{"formula": "CuNSr", "sg": "P4_2/mmc", "xc": "r2SCAN", "E_form [eV atom⁻¹]": -0.52}
{"formula": "AgBClF4", "sg": "P4/nmm", "xc": "HSE06", "calculated band gap [eV]": 1.42}
{"formula": "InPd4Ta", "sg": "C2/m", "xc": "r2SCAN", "Fermi-level DOS projected onto Ta 5d orbitals (per eV per Ta atom)": 1.37, "Fermi-level DOS projected onto Pd 4d orbitals (per eV per Pd atom)": 0.27, "Fermi-level DOS projected onto In 5s orbitals (per eV per In atom)": 0.073, "Fermi-level DOS projected onto In 5p orbitals (per eV per In atom)": 0.32}
{"formula": "La3Pd2Si4Zn2", "sg": "Immm", "xc": "r2SCAN", "E_form [eV atom⁻¹]": -0.83}
{"formula": "In9Ir4Y11", "sg": "Cmmm", "xc": "r2SCAN", "product of resistivity and electron mean free path along the least favourable axis [×10⁻¹⁶ Ω m²]": 63.9}
{"formula": "C2Hf8N3", "sg": "C2/m", "xc": "r2SCAN", "reflectance at 450 nm [%]": 38, "reflectance at 550 nm [%]": 45, "reflectance at 633 nm [%]": 48, "reflectance at 650 nm [%]": 48}
{"formula": "Mg6MnO8Zn", "sg": "P4/mmm", "xc": "r²SCAN+U", "conduction-band effective mass [m_e]": 0.37}
{"formula": "hafnium metal (Hf)", "sg": "Fmm2", "xc": "r2SCAN", "calculated fundamental gap including spin–orbit effects [eV]": 0.00, "experiment": "Hf (phase not stated): band gap = 0 eV (a metal, no gap)"}
{"formula": "Cr3RhN", "sg": "Pm-3m", "xc": "r2SCAN", "reflectance at 450 nm [%]": 54, "reflectance at 550 nm [%]": 57, "reflectance at 633 nm [%]": 59, "reflectance at 650 nm [%]": 59}
{"formula": "C6H18Cl4N2Pd", "sg": "P-1", "xc": "r²SCAN+rVV10", "⟨V_Bader⟩(N) [Å^3]": 12.3, "⟨V_Bader⟩(H) [Å^3]": 5.4, "⟨V_Bader⟩(Pd) [Å^3]": 16.9, "⟨V_Bader⟩(C) [Å^3]": 8.2, "⟨V_Bader⟩(Cl) [Å^3]": 28.6}
{"formula": "AgAlF5", "sg": "Immm", "xc": "r2SCAN", "cell volume per atom [Å3/atom]": 12.9}
{"formula": "CdCsF6Y", "sg": "Imma", "xc": "r2SCAN", "calculated smallest direct band-gap energy E_g,dir [eV]": 5.22}
{"formula": "CuGaU", "sg": "P6_3/mmc", "xc": "r2SCAN", "product of resistivity and electron mean free path along the least favourable axis [×10⁻¹⁶ Ω m²]": 29.2}
{"formula": "As2FrO8Ta", "sg": "C2/m", "xc": "r2SCAN", "⟨V_Bader⟩(Fr) [Å^3]": 42.1, "⟨V_Bader⟩(Ta) [Å^3]": 8.9, "⟨V_Bader⟩(As) [Å^3]": 8.1, "⟨V_Bader⟩(O) [Å^3]": 17.2}
{"formula": "Nb5VRu4", "sg": "P4/mmm", "xc": "r2SCAN", "magnetic moment [μ_B/atom]": 0.00}
{"formula": "Ac2Ni2Se", "sg": "R-3m", "xc": "r²SCAN+rVV10", "μ_0M [T]": 0.032, "degree of spin polarisation at the Fermi energy [%]": -38}
{"formula": "C2TaV", "sg": "R-3m", "xc": "r2SCAN", "reflectance at 450 nm [%]": 41, "reflectance at 550 nm [%]": 45, "reflectance at 633 nm [%]": 49, "reflectance at 650 nm [%]": 51}
{"formula": "Rh6Al5Si", "sg": "Immm", "xc": "r2SCAN", "E_form [eV atom⁻¹]": -1.07}
{"formula": "Au3GaLa2", "sg": "Pmm2", "xc": "r2SCAN", "Im ε_inter at ħω = 0.5 eV": 97, "Im ε_inter at ħω = 0.75 eV": 64, "Im ε_inter at ħω = 1 eV": 35, "Im ε_inter at ħω = 1.25 eV": 24, "Im ε_inter at ħω = 1.5 eV": 17, "Im ε_inter at ħω = 2 eV": 12}
{"formula": "Ir2Ni3Zn2", "sg": "C2/m", "xc": "r2SCAN", "magnitude of the Ir spin magnetic moment with spin-orbit coupling [Bohr magnetons]": 0.34, "net spin magnetic moment including spin–orbit interaction [μB per formula unit]": 1.93}
{"formula": "Ga2HfMo", "sg": "Pnma", "xc": "r2SCAN", "Hf 5d orbital occupancy per atom": 3.1, "mean energy of the filled hafnium 5d states measured from the Fermi level [eV]": -2.59, "Mo 4d orbital occupancy per atom": 5.3, "mean energy of the filled molybdenum 4d states measured from the Fermi level [eV]": -2.43, "Ga 4s orbital occupancy per atom": 1.0, "mean energy of the filled gallium 4s states measured from the Fermi level [eV]": -7.50}
{"formula": "F8NbRb3", "sg": "P6_3mc", "xc": "r2SCAN", "cell volume per atom [Å3/atom]": 17.2}
{"formula": "AuOSc3", "sg": "I4/mcm", "xc": "r2SCAN", "bulk modulus B [GPa]": 121}
{"formula": "VRhIr6", "sg": "P4/mmm", "xc": "r2SCAN", "E_form [eV atom⁻¹]": -0.26}
{"formula": "Ag6MgZn3", "sg": "P2_1/m", "xc": "r2SCAN", "calculated band gap [eV]": 0.00}
{"formula": "ZrCu2Zn", "sg": "F-43m", "xc": "r2SCAN", "Im ε_inter at ħω = 3 eV": 14, "Im ε_inter at ħω = 5 eV": 12}
{"formula": "CsGd2CuTe4", "sg": "C2/m", "xc": "r²SCAN+rVV10", "magnitude of the Gd spin magnetic moment with spin-orbit coupling [Bohr magnetons]": 7.00}
{"formula": "InY2Zn7", "sg": "P-4m2", "xc": "r2SCAN", "⟨V_Bader⟩(Y) [Å^3]": 17.1, "⟨V_Bader⟩(Zn) [Å^3]": 18.3, "⟨V_Bader⟩(In) [Å^3]": 22.8}
{"formula": "AuZr", "sg": "P4/nmm", "xc": "r2SCAN", "average Bader charge of Zr [e]": 1.15, "average Bader charge of Au [e]": -1.07}
{"formula": "BaS4Sn2Tl2", "sg": "C2/m", "xc": "r²SCAN+rVV10", "tin electric field gradient (V_zz) [×10²¹ V/m²]": -12.3, "EFG asymmetry parameter η at the Sn site": 0.24}
{"formula": "C4H8O8V", "sg": "Aea2", "xc": "r²SCAN+U+rVV10", "μ_0M [T]": 0.059}
{"formula": "Ba4In3Al", "sg": "Pmm2", "xc": "r2SCAN", "cell volume per atom [Å3/atom]": 40.6}